First-principles data

transition-state theory on r2SCAN+rVV10 gives the reaction O-H* + Ru(tmm)(CO)3 → O-Ru(CO)3(tmm·H)* (Ru(tmm)(CO)3 = tricarbonyl(trimethylenemethane)ruthenium) at a full inhibitor layer of benzotriazole (bound by benzotriazole + OH* → C6H4N3* + H2O; 2.1 per nm²) on a-SiO₂ (4.1 OH/nm²) (1.45 nm² surface unit cell, gas-phase pressure of 10 Pa) (remark: not checked against measurements; one patch of a glass that a learned potential made; the product can fall back, so it assumes a further step that takes 1 s; the slab has a lower form; with estimated vibrations) a common logarithm of the net per-site reaction rate in s⁻¹ at 150 °C, competition from other reactions ignored of -9.7, a common logarithm of the net per-site reaction rate in s⁻¹ at 250 °C, competition from other reactions ignored of -8.6 and a common logarithm of the net per-site reaction rate in s⁻¹ at 350 °C, competition from other reactions ignored of -9.3.